At the PBEsol at r²SCAN's lattice level, sulfur replacing oxygen neighboring an oxygen self-interstitial (S_O–Oᵢ) in alpha-quartz silicon(IV) oxide [No. 154] (charge 0, C1 symmetry, local vibrational mode: the only one, mainly a stretch of Si-O, in a phonon gap) (remark: its lab check passed, but had no case like this) shows a wave number within the harmonic approximation of 926 cm⁻¹. According to PBEsol at r²SCAN's lattice, a carbon self-interstitial neighboring a carbon self-interstitial (Cᵢ–Cᵢ) in 4H-carborundum [No. 186] (4H polytype, charge +2, Cs symmetry, local vibrational mode: the 2nd highest of 4) has a wave number within the harmonic approximation of 1375 cm⁻¹.